Simulation summary

ScZrCN (P4/nmm) | r2SCAN | density ρ: 5.47 g/cc | energy above the lowest-energy combination of other phases: 45 meV/atom | cohesive energy of the solid: 7.08 eV/atom | electronic density of states at the Fermi level N(EF): 0.07 per eV per atom
LiNbO3-type ZnTiO3 | r2SCAN | density ρ: 5.22 g/cc | energy above the lowest-energy combination of other phases: 35 meV/atom | cohesive energy of the solid: 5.56 eV/atom [measured: ZnTiO3 (R-3): density = 5.12 g/cm³ (298 K)]
intermetallic CaMgCd4 (F-43m) | r2SCAN | calculated bandgap energy: 0.00 eV
K3Pd2AuH7 (potassium palladium gold hydride) (Pmmm) | r2SCAN+rVV10 | density ρ: 5.08 g/cc | cohesive energy of the solid: 2.69 eV/atom | electronic density of states at the Fermi level N(EF): 0.099 per eV per atom
Rb2Ni3S4 (Fmmm) | r2SCAN | E_f: -0.88 eV/atom
Hf2Ni2GaBi (P-4m2), no spin | r2SCAN | calculated bandgap energy: 0.35 eV
Ca4In3Si (calcium indium silicide) (Im-3m) | r2SCAN | calculated bandgap energy: 0.00 eV
P2Te4O13 (P21/c) | r2SCAN+D4 | static k value: 16.7